Simulation summary

ZnSiAsSb [R3m] by PBE+D3(BJ) -> density of states within about 0.2 eV of the Fermi level 0.332 states/eV per atom, mean Fermi velocity 4.371 10⁵ m/s
C54 titanium digermanide, -0.75% biaxial strain in the (001) plane by DFT (PBEsol) -> density of states within about 0.2 eV of the Fermi level 0.363 states/eV per atom, energy relative to the unstrained cell 1.767 meV/atom, mean in-plane stress, positive in tension -1.951 GPa